{"compound": "NbS2Br2", "space_group": "C2/m", "system": "sheet, 3 layers", "method": "r2SCAN+rVV10", "ionization potential [eV]": 5.82}
{"compound": "Hf3Si", "space_group": "I-4", "method": "DFT (r2SCAN)", "volume [Å³ per atom]": 19.8}
{"compound": "Ti8Al", "space_group": "I4/mmm", "system": "Hf substitutional on Ti (next to 2 Al and 10 Ti), substitution level 1/24", "method": "DFT (r2SCAN)", "density of states within about 0.4 eV of the Fermi level [states/eV per atom]": 1.215}
{"compound": "ZrTa4C5", "space_group": "I4/mmm", "system": "Ti substituting for Ta (site 2 of 2), 1 in 20", "method": "DFT (r2SCAN)", "density of states within about 0.4 eV of the Fermi level [states/eV per atom]": 0.286}
{"compound": "UWB4", "space_group": "Cmmm", "method": "hybrid DFT (HSE06)", "density of states within about 0.4 eV of the Fermi level [states/eV per atom]": 0.262, "spin polarisation near the Fermi level [%]": -8.51, "largest spin moment on one atom [μB]": 1.551}
{"compound": "MgHfPt2Sb2", "space_group": "I-42d", "system": "(110) surface plane, 6.7 Å thin film", "method": "SCAN+rVV10", "work function [eV]": 4.42}
{"compound": "full-Heusler Co2FeAl", "system": "Ag substitutional on Co, 25% Ag doping", "method": "LDA (VWN)", "density of states within about 0.4 eV of the Fermi level [states/eV per atom]": 0.814, "spin polarisation near the Fermi level [%]": -50.76, "net spin moment of the cell [μB]": 8.962, "largest spin moment on one atom [μB]": 2.656}
{"compound": "PdCl2", "system": "sheet", "method": "DFT (PBEsol)", "ionization potential [eV]": 6.32}